First-principles data

We ran HSE06 on a defect pair of N at the O position and Si at the La position in A-La2O3 (charge +3, spin 1/2, on the O site with 4 La at a mean 2.39 Å, about C1 symmetry, nucleus: La with 6 O at 2.30 to 2.71 Å and 1 N at 2.71 Å, 2.71 Å from the atom with the most spin) (remark: the isotropic part lacks core polarization) and found that its smallest-magnitude principal value of the ¹³⁹La hyperfine tensor is -3.82 MHz, its intermediate-magnitude principal value of the ¹³⁹La hyperfine tensor is -11.2 MHz and its lanthanum-139 principal hyperfine constant Azz (largest in magnitude) is -13.2 MHz.